Computed values

Task: estimate the r2SCAN result for InGa3Al2As2Sb4 (C2).
Answer: ρ_calc 6.206 g/cm^3, avg. NN distance rNN 2.717 Å, unit cell dimension a 7.601 Å, length of lattice vector b 22.92 Å, unit-cell edge length c 3.118 Å and conventional-cell β 90.08 degrees